Task: estimate the DFT-LDA result for Mg3SiTe [No. 47].
Answer: volume 26 Å³ per atom